Calculated properties

Compound  Space group  System  Theory  Remark  Result
RbKCl2(11-20)  #166  thickness t = 11.3 Å  DFT (PBEsol)  -  CBM depth below vacuum 1.38 eV
HfNi2Si2  #139  -  RPBE  doubtful: it includes the strain energy of another functional's geometry  E_f -0.73 eV per atom
MgZnCl4  #12  -  PET-MAD-S 1.6+D3(BJ) (machine-learned potential)  -  softest optical mode frequency at q = 0 (negative if unstable) 92.57 cm^-1
Ga3AsSb2(11-20)  #156  thickness t = 4.2 Å  DFT (PBEsol)  -  γ_surf 0.46 J/m^2
WMoSTe3  Pmc21  sheet, 2 layers  HSE06@PBE  doubtful  CBM depth below vacuum 3.22 eV
SnSi5C6  #156  -  GFN1-xTB (tight binding)  -  C13 84.62 GPa; C33 414.8 GPa; C44 101.0 GPa
Pb2AlTaO6  #123  W substitutional on Ta, 1/4 substitution  DFT (PBE)  doubtful  substitutional energy 3.16 eV
SrPbNb2O6  #123  Bi substitutional on Pb, 1/4 substitution  SevenNet-0 (machine-learned potential)  -  substitutional energy 1.42 eV